ZrSnTe₃ (Pnma) by HSE → computed least direct gap 0.63 eV, computed band gap with spin-orbit coupling 0.42 eV, computed least direct gap with spin-orbit coupling 0.45 eV
Ca₂Sn₂S₅ (Cmc2₁) by HSE → computed least direct gap 1.92 eV, computed band gap with spin-orbit coupling 1.83 eV, computed least direct gap with spin-orbit coupling 1.92 eV